First-principles data

crystal  space group  case  method  remark  result
monoclinic CaSi2O5  -  -  r2SCAN  -  density 3.64 g/cm³; energy above competing phases 61 meV/atom; cohesive energy 6.32 eV/atom
tetragonal lanthanum platinum silicide LaPtSi  I4_1md  -  r2SCAN  -  density 9.02 g/cm³; energy above competing phases -62 meV/atom; cohesive energy 6.00 eV/atom; states at Fermi level 0.63 per eV per atom
Ca2Ru3IrSi4  P42/mcm  (001) surface  r2SCAN  -  work function 2.2 eV
orthorhombic LiPN2  Pna2_1  -  HSE06  -  calculated least direct gap 6.75 eV
tetragonal HfGeS  P4/nmm  -  r2SCAN  -  calculated band gap 0.0 eV
ZnTe, doped with 10^18.3 cm⁻³ Li, grown at 1000 °C with anion share 1  -  -  VASP (PBEsol with hybrid band edges)  in holes, at the solubility limit  log10 of the doping limit per cm³ 18.93
(B, Be)-codoped Σ5(310) GB in Mo  -  -  PBE  -  boundary energy -1.06 J/m²; embrittling potency -0.638 eV per solute; segregation energy of the least bound solute -1.88 eV; boundary expansion 0.516 Å
4H-SiC sample with 10^17.5 aluminum impurity atoms per cubic centimeter, grown at an anion share of 1 and a temperature of 1500 °C  -  -  HSE06 defect energies in mass action  an upper limit  log10 of the compensating charge per cm³ 12
Ni3Ga3Ge4  Im-3m  -  r2SCAN  -  formation energy -0.1 eV per atom
orthorhombic barium nickel arsenide BaNiAs  Cmce  -  PBEsol  -  formation energy -0.8 eV per atom
orthorhombic thallium gallium sulfide Tl3GaS3  Cmc2_1  -  optB86b-vdW  -  calculated band gap 1.2 eV
triclinic ReTeSe  P-1  -  r²SCAN+rVV10  -  calculated band gap 0.8 eV
tetragonal silver lutetium sulfide AgLuS2  I4_1md  -  r2SCAN  -  density 6.85 g/cm³; energy above competing phases 22 meV/atom; cohesive energy 4.77 eV/atom
rhombohedral copper zinc scandium sulfide Cu3ZnScS4  R3m  -  r2SCAN  -  volume 18 Å³ per atom
monoclinic Li6(SO4)2S  C2  -  r2SCAN  -  magnetic moment 0.0 μB per atom
Sc2Ir5BeB2  P4/mbm  -  r2SCAN  -  density 14.16 g/cm³; energy above competing phases -51 meV/atom; cohesive energy 6.87 eV/atom; states at Fermi level 0.30 per eV per atom
TlBiO2  C2/c  -  r2SCAN  -  electronic permittivity by r2SCAN 5.78
orthorhombic potassium tantalum sulfide K3TaS4  Pnma  P replacing S  r²SCAN+rVV10, against HSE06's band edges  -  defect's donor level, below the conduction-band bottom 3.15 eV; defect's acceptor level, above the valence-band top 1.62 eV; defect's deepest level, from the nearer band edge 1.62 eV
hexagonal Sr3BN3  P6_3/m  -  the study of doping limits (r²SCAN, against HSE06's band edges)  -  p-type doping limit above the valence-band top 0.76 eV; n-type doping limit below the conduction-band bottom -0.89 eV
0.6 µm, 2×10¹⁵ cm⁻³ doped AlAs layer  -  -  PBE phonon scattering with HSE06-matched bands in an energy-diffusion equation  -  electrons' drift velocity at breakdown 0.663 10⁷ cm/s
GaAs, doped with 10^18.33 cm⁻³ Be, grown at 500 °C with anion share 0.8  -  -  VASP (PBEsol)  in holes, at the solubility limit  log10 of the doping limit per cm³ 20.43
SrOsO5  Pbcm  (111) surface  band alignment in G0W0 (on r²SCAN's bands)  -  ionisation energy by G0W0 at the most stable face 8.06 eV; electron affinity by G0W0 4.85 eV
hexagonal titanium vanadium boride TiV2B6  P6/mmm  -  r2SCAN  -  formation energy -0.9 eV per atom
trigonal lanthanum bismuth nickel oxide LaBiNiO6  P312  -  r²SCAN+U  -  density 6.82 g/cm³
30% WSe2-alloyed WS2 (dopant: Nb at 10^20.7/cm³, T_growth: 1100 °C, anion share: 0.8, hydrogen pressure during growth: 10^0 bar)  -  -  VASP (PBEsol with hybrid band edges)  hydrogen from H2 or its compound with the anion, whichever gives it the lower chemical potential  log10 of the holes per cm³ 20.70; acceptor level 0.172 eV; log10 of the solubility per cm³ 20.60; supersaturation 0.0679 eV
oxygen in a 3-micron silicon layer with a doping density of 3×10^14 cm^-3  -  -  PBE plus HSE06's difference at one k-point, with HSE06 band edges  -  first level above the valence edge 0.838 eV; last level's depth under the conduction edge 0.317 eV
orthorhombic barium calcium oxide BaCaO2  Pnma  -  r2SCAN  -  magnetic moment 0.0 μB per atom
cation-first InP/GaInAs2 interface with GaInAs2 under +0% strain  -  -  VASP (PBE)  positive if it keeps its carrier in the second material  valence band offset 0.413 eV; conduction band offset 0.419 eV
orthorhombic Ta3BSe  Cmcm  -  r²SCAN+rVV10  -  formation energy -0.6 eV per atom
Si-face 3C-SiC(111) terminated with 2/3 H and 1/3 OLi under −0.5% strain  -  -  Ours   (r²SCAN)  -  ionisation potential 4.27 eV
hexagonal thorium platinum boride ThPt6B2  P6/mmm  -  r2SCAN  -  magnetic moment 0.0 μB per atom
cubic intermetallic LiPt3  Pm-3m  -  PBE  -  density 16.83 g/cm³; energy above competing phases -48 meV/atom; cohesive energy 4.98 eV/atom; states at Fermi level 0.57 per eV per atom